Calculated properties

compound; symmetry; case; method; result; measured
TlO4Cl; F-43m; +0.75% equibiaxial strain in (110); GGA-PBE; "lowest zone-center optical phonon frequency (negative if imaginary) -67.51 cm^-1; mean clamped-ion dielectric constant 2.499; n∞ (orientational average) 1.581"; unstrained TlO4Cl (Pnma): refractive index 1.6541 (at 589 nm, greatest principal value)
vanadium zirconium titanium silicide VZrTi2Si8; Amm2; -; PET-MAD-S 1.6 (machine-learned potential); lowest zone-center optical phonon frequency (negative if imaginary) 169.8 cm^-1; -
Li2NbAsO6; R3; -; SevenNet-l3i5 (machine-learned potential); lowest zone-center optical phonon frequency (negative if imaginary) 132.7 cm^-1; -
ScNbO4; P-4m2; at 4 GPa; MACE-MPA-0 (machine-learned potential); lowest zone-center optical phonon frequency (negative if imaginary) -114.9 cm^-1; -
hafnium titanate (HfTiO4); P-4m2; -; MACE-MPA-0 (machine-learned potential); lowest zone-center optical phonon frequency (negative if imaginary) -125.2 cm^-1; -
GeSi3; R3m; +0.75% equibiaxial strain in (0001); GFN1-xTB (tight binding); lowest zone-center optical phonon frequency (negative if imaginary) 79.66 cm^-1; -
CaHgGeSe3; P-6; -; r²SCAN; lowest zone-center optical phonon frequency (negative if imaginary) 35.23 cm^-1; -
Cd2ZnTe3; Imm2; +0.75% uniaxial strain along [001]; bond-order (force field); lowest zone-center optical phonon frequency (negative if imaginary) 60.83 cm^-1; -
Hg6SSe5; P3m1; -; PET-OMat-S (machine-learned potential); lowest zone-center optical phonon frequency (negative if imaginary) 17.12 cm^-1; -
HfNF; F-43m; -; GGA-PBEsol; "lowest zone-center optical phonon frequency (negative if imaginary) 257.9 cm^-1; mean clamped-ion dielectric constant 5.936; n∞ (orientational average) 2.437; optical anisotropy Δn (ne − no) 0.000"; -
rhodium indium germanide Rh2InGe3; Fmm2; -; PET-MAD-S 1.6 (machine-learned potential); lowest zone-center optical phonon frequency (negative if imaginary) 76.31 cm^-1; -
VNiGeSi; Pmn21; -; PET-OMat-S (machine-learned potential); lowest zone-center optical phonon frequency (negative if imaginary) 93.52 cm^-1; -
iridium ruthenium germanide IrRuGe2; Pmc21; -; PET-OMAD-S (machine-learned potential); lowest zone-center optical phonon frequency (negative if imaginary) 84.73 cm^-1; -
barium strontium hafnium oxide BaSrHf2O6; R3m; -; GGA-PBEsol; "lowest zone-center optical phonon frequency (negative if imaginary) -129.5 cm^-1; mean clamped-ion dielectric constant 4.578; n∞ (orientational average) 2.140; optical anisotropy Δn (ne − no) 0.000"; -
Sn3Se2Te; Immm; -; WC; lowest zone-center optical phonon frequency (negative if imaginary) -41.40 cm^-1; -
w-boron nitride; -; (10-10) in-plane biaxial strain of -3%, no out-of-plane cell relaxation; GGA-PBE; lowest zone-center optical phonon frequency (negative if imaginary) 475.9 cm^-1; -